Simulation summary

C₂H₈N₄O₃ (space group P2₁/c, #14), at p = 1 GPa | r2SCAN+D3(BJ) | calculated smallest direct gap 5.861 eV
Zr2Pd2InP (space group I-42d) | LDA | calculated smallest direct gap 0.532 eV
Cs3BiAs6Se12 (space group P-3) | r2SCANh | calculated smallest direct gap 2.562 eV
LiAuSe (space group Cmcm, #63) | HSE06 | calculated smallest direct gap 2.288 eV